## monoclinic hafnium dioxide [P21/c], (H_{i}–V_{Hf}) defect complex, total spin moment of 0 μB in the -1 charge state and 1 μB in the -2 charge state, with a metastable structure in the -2 charge state
hybrid DFT (HSE06) results
remark: one charge is never the lowest (negative U); such values missed their lab check
Franck–Condon relaxation energy in charge state -2 after a vertical transition from charge state -1: 3.98 eV

## the aqueous oxidation of the Ge-Si bond of Ge(OH)-Si at a corner of a ten-atom cage cut from silicon and capped with H, as on a (111) face, with Si elsewhere (a cluster model of SiGe) by HO2⁻, 3 further explicit waters, etchant at 1 mol/L, multistep oxidation
ωB97M-V/SMD//B3LYP-D4 results
remark: this method missed its lab check
complexation free energy at 25 °C (reactant complex minus separated reactants): 8.4 kJ mol⁻¹
free energy of the Si–O bond-forming transition state TS1 relative to the isolated reactants at 25 °C: 29.5 kJ mol⁻¹
ΔG(INT) vs. separated reactants (bond intact, 25 °C): -4.0 kJ mol⁻¹
Gibbs energy of the second transition state relative to the separated reactants (Ge-O forms, Ge-Si breaks and O-O breaks, 25 °C): 26.5 kJ/mol
relative Gibbs energy of the post-reaction complex (25 °C, separated reactants as zero): -416.3 kJ mol⁻¹

## gas-phase reaction Mo(MeCp)(CO)2(NO) + SiH(OSiH3)3 → MoH(CO)2(NO) + Si(OSiH3)3(cyclo[C(CH3)CHCHCHCH]), second reactant: a molecular model of a hydride; surface modeled: silica
PW6B95-D3(BJ)//ωB97X-D3(BJ) results
remark: not checked against measurements
enthalpy change of the reaction at 298 K: 303.7 kJ mol⁻¹

## reaction SiCl4* → SiCl3* + Cl* on Si-terminated MnP-type RhSi(011) (axes b < a < c) precovered with 3.8 PF3 per nm², simulation cell of 1.58 nm² in the surface plane
harmonic transition-state theory on r²SCAN+rVV10//rev-vdW-DF2 results
remark: the same calculation in rev-vdW-DF2 missed its lab check on clean surfaces' barriers; may be too fast, as any rise to the separated fragments isn't counted
log10 kf(200 °C) in s⁻¹: -2.8
log10 kf(300 °C) in s⁻¹: -0.2
log10 kf(400 °C) in s⁻¹: 1.6
log10 of the reactive uptake coefficient at 300 °C, excluding site blocking by the layer: -12.0

## α-quartz SiO2(0001) with 9.7 geminal silanols per nm², reaction O-H* + SiH3(NiPr2) → O-SiH3* + HNiPr2 (first ligand exchange), 1.44 nm² cell
RPBE//r²SCAN+rVV10 results
remark: r2SCAN+rVV10 missed its lab check on barriers; the saddle covers only part of the step
Ea from the adsorbed state: 0.40 eV
ETS relative to separated reactants: 0.79 eV
reverse reaction barrier relative to the adsorbed product state: 0.45 eV
overall energy barrier including desorption (largest rise from any state to a later one): 0.79 eV

## single W adatom on Zn-substituted Mo(110) (Zn in 1/4 of the top layer)
DFT (PBEsol) results
remark: the same calculation in r2SCAN+rVV10 missed its lab check on metal adatoms; the added element's arrangement is assumed
adatom adsorption energy E_ads (gas-phase atom as zero, negative if bound): -7.245 eV

## pristine α-Al2O3(0001), ordered monolayer of the carboxylic acid C12H25NO2 (R-COOH → RCOO* + H*, R = 11-aminoundecyl, H* on a surface anion), Γ = 3.41 molecules nm⁻², 2/cell
BEEF-vdW on rev-vdW-DF2 geometries results
remark: this kind of calculation missed its lab check; such changes were mostly too negative
coating-induced work function change Δφ from the vacuum level shift under flat-band conditions: -1.31 eV

## (La, N) co-substituted perovskite SrZrO3 (1 La on Sr sites and 1 N on O sites per 8 formula units), min-energy config. found, stress = 0, SG Pm
DFT (PBEsol) results
remark: not checked against measurements
min. optical phonon freq. at Γ (40 atoms/cell, no NAC): 62 cm-1
frequency of the hardest optical Γ mode in the 40-atom cell with no LO-TO correction: 794 cm-1

## reaction Cu(P(CH3)3)(acac)* → Cu(CH3C(O)CHC(CH2)O)(P(CH3)3)* + H* on Al-terminated θ-CuAl2(001) precovered with 21.9 Cu per nm², 1.83 nm² cell, acac: acetylacetonate
rev-vdW-DF2 results
remark: this method missed its lab check on clean surfaces' barriers; the surface itself rearranges; counts from the reactant's rearranged layer; the top may be too high, as its layer is in a higher form than the reactant's; the layer is metastable
apparent activation barrier, referenced to the gas-phase reactant: -1.76 eV

## O_i close to the Si(001)–SiO2 boundary, 2.8 Å into the Si from interface 1, bonded to 2 Si at charge 0, Fermi level at the VBM of Si, against O2 molecules
HISS results
remark: one site in one model; not checked against measurements
formation energy, charge state 0: -3.23 eV

## short-circuited Ru(0001)/Pca2_1-Hf0.5Zr0.5O2(111)/Ru(0001) heterostructure, 6 cation planes thick, ordered alloy, hcp Ru strained to fit the film, single domain, polarization counted from cubic fluorite, with Ga in place of all the outermost cations and 1/2 O removed for each outermost cation at its top interface, polarized toward the top interface, at the interface that the polarization points away from
r²SCAN+rVV10 results
remark: not checked against measurements; an interface reacted
density of atomic contacts across the interface between film-side O and electrode-side Ru: 11.0 per nm²
shortest O(film)–Ru(electrode) distance: 1.98 Å
mean contact distance between the film's oxygen and the electrode's ruthenium atoms: 2.17 Å
density of atomic contacts across the interface between film-side Zr and electrode-side Ru: 17.7 per nm²
shortest Zr(film)–Ru(electrode) distance: 2.99 Å
mean contact distance between the film's zirconium and the electrode's ruthenium atoms: 3.47 Å

## bare rutile TiO2(110), ordered monolayer of C6H6O (R-OH → RO* + H*, R = phenyl, H* on a surface anion), 5.23 molecules per nm², 2 per cell
optB88-vdW on rev-vdW-DF2 geometries results
remark: not checked against measurements; sensitive to the slab's thickness; not every molecule is bonded to the surface; protons moved, so the layer isn't quite the equation's product
reaction energy per molecule relative to the uncoated surface and gas-phase molecules (negative = favorable): -1.30 eV